Calculated properties

rutile TiO₂ supercell (16 formula units) with 3 Ta and 1 Li substituting for Ti atoms, lowest-energy arrangement identified, zero stress, space group Cm (No. 8), axes of the ideal rutile cell with a ≤ b / PBEsol on r2SCAN+rVV10 geometries (remark: not checked against measurements; the rutile cell can't hold a distortion that may lower it) / average BEC of Ta along a: 7.80 e / site-averaged b-axis Born effective charge of tantalum: 7.80 e / mean Z*_cc(Ta): 7.62 e / average BEC of Ti along a: 5.94 e / site-averaged b-axis Born effective charge of titanium: 5.94 e / mean Z*_cc(Ti): 7.47 e